Simulation summary

Calculations on Ba3InGaGe2 (Imm2) with r2SCAN yield an electron occupation of the 4p subshell per germanium atom of 3.6 and a Ge 4p-band center vs. EF (occupied states) of -1.72 eV. Calculations on Ba2PaOsO8 (P-1, #2) with HSE06 yield a calculated direct band gap of 1.69 eV. With r2SCAN, we obtain for Ca2AlSbO6 (P21/c, #14) an electron occupation of the 3p subshell per aluminum atom of 0.7, an Al 3p-band center vs. VBM (occupied states) of -3.86 eV, an electron occupation of the 5s subshell per antimony atom of 0.6, a Sb 5s-band center vs. VBM (occupied states) of -7.97 eV, an electron occupation of the 5p subshell per antimony atom of 1.1 and a Sb 5p-band center vs. VBM (occupied states) of -4.64 eV. Calculations on ScInCrF6 (C2, #5) with r2SCAN+U yield a m*h (5° off [10−1]) of 23 m₀ and a mh* (∥ b) of 35 m₀. With r2SCAN, we obtain for Sc2FeIn (P4/mmm) a V/N of 19.4 A^3/atom. With r2SCAN+rVV10 shifted to the HSE06 gap, we obtain for Sn(SO4)2·2H2O (P21/c) a static refractive index n(0) of 1.62, an optical dielectric constant of 2.63, a refractive index n (λ = 589 nm) of 1.64, a birefringence in the long-wavelength limit of 0.035, a Δn(589 nm) of 0.036 and an Abbe number (νd) of 68. With r2SCAN+U, we obtain for K2Np2O7 (Imma, #74) an energy above the convex hull of 0.0 meV per atom and a D_calc of 6.05 g/cc. Calculations on La2GaSi (Amm2, #38) with r2SCAN yield a wavelength of the dip in R(λ) of 610 nm and a reflectivity at the dip wavelength of 46 %. Calculations on EuPt2Si2 (P4/nmm, #129) with r2SCAN yield an EFG tensor eigenvalue Vzz for Eu of 5.29 ×10²¹ V/m², a (Vxx − Vyy)/Vzz at the Eu site of 0.05, a Eu NQCC (absolute value) of 116 MHz and a frequency of the uppermost Eu NQR line of 34.6 MHz. Calculations on TiNiPdZn (I-4m2, #119) with r2SCAN yield a V/N of 13.4 A^3/atom. With r2SCAN, we obtain for CaLaCuAg (F-43m) a volume-normalized absorption cross section of a small nanosphere in water (400–700 nm) of 28 μm²/μm³ and a volume-normalized absorption cross section of a small nanosphere in water (700–1350 nm) of 10 μm²/μm³. Calculations on Ba2GaSbAs (P21/m, #11) with r2SCAN+rVV10 yield a ρλ figure of merit along the worst transport axis of 412 ×10⁻¹⁶ Ω m².